First-principles data

PtRu3Y2Si4 [P-4m2, No. 115] by r²SCAN => states at the Fermi level per eV per atom of its element (Y 4d) 0.46, states at the Fermi level per eV per atom of its element (Ru 4d) 0.47, states at the Fermi level per eV per atom of its element (Pt 5d) 0.11, states at the Fermi level per eV per atom of its element (Si 3p) 0.15
PdCoCuO4 [Imma, No. 74] by r2SCAN+U => distance to the next valence band 0.02 eV
Fe3Co8Ga5 [R-3m] by r²SCAN => electrons per atom (filled shells, Fe 3d) 6.6, band centre from the Fermi level (filled shells, Fe 3d) -3.24 eV, electrons per atom (filled shells, Co 3d) 7.9, band centre from the Fermi level (filled shells, Co 3d) -2.04 eV, electrons per atom (filled shells, Ga 4s) 1.2, band centre from the Fermi level (filled shells, Ga 4s) -7.73 eV
NiLiRb2F6 [I4/mmm, No. 139] by r2SCAN+U => distance to the next valence band of its spin 0.79 eV, distance to the valence top of the other spin 0.73 eV
Ga5InCu [P4/mmm, No. 123] by r²SCAN => mean Bader charge (Cu) -0.36 e, mean Bader charge (In) 0.23 e, mean Bader charge (Ga) 0.03 e
NiI2F2 [Cmmm, No. 65] by r2SCAN+U+rVV10 => interband ε2 (0.5 eV) 7.4, interband ε2 (0.75 eV) 5.6, interband ε2 (1 eV) 6.7, interband ε2 (1.25 eV) 5.5, interband ε2 (1.5 eV) 3.9, interband ε2 (2 eV) 1.9
InCuZr [Cmcm, No. 63] by r²SCAN => reflectance (450 nm) 47 %, reflectance (550 nm) 49 %, reflectance (633 nm) 52 %, reflectance (650 nm) 52 %
GaPd2Hf2Sb [I-42d, No. 122] by r²SCAN => energy above hull 0.0 meV/atom, cohesive energy 5.15 eV/atom, density 10.47 g/cm³, formation energy with spin-orbit coupling -0.765 eV/atom
BiPd3Sr2 [R-3m, No. 166] by r²SCAN => states at Fermi level with spin-orbit coupling 0.38 per eV per atom
KNaCuSi4O10 [P-1] by r2SCAN+U => theoretical least direct gap 3.24 eV
WO3 [R-3c] by r²SCAN => electrons per atom (filled shells, W 5d) 3.0, band centre from the valence band top (filled shells, W 5d) -4.39 eV, electrons per atom (filled shells, O 2p) 4.8, band centre from the valence band top (filled shells, O 2p) -2.61 eV
Ti2Se3 [R-3c, No. 167] by r²SCAN => bulk over shear modulus 1.81, longitudinal sound speed 5.25 km/s, transverse sound speed 2.96 km/s, mean sound speed 3.29 km/s, Debye temperature 356 K, minimum lattice thermal conductivity 0.82 W/(m K)
Cu3Ag2Au4 [C2/m] by r²SCAN => permittivity at 633 nm (ε1) -11, permittivity at 633 nm (ε2) 5.3
ordered Ir2ZnSn0.5Ge0.5 [P4/mmm, No. 123], iridium-193 Mössbauer spectra by r²SCAN => isomer shift against Ir metal (Ir) -1.20 mm/s
Ag2SbTe3 [Immm, No. 71] by r2SCAN+rVV10 => mean Bader charge (Ag) 0.20 e, mean Bader charge (Sb) 0.54 e, mean Bader charge (Te) -0.32 e
BaCaPt2Sn2 [P-3m1] by r²SCAN => colour CIELAB (L*) 74, colour CIELAB (a*) -2, colour CIELAB (b*) -3, colour CIELAB (C*) 3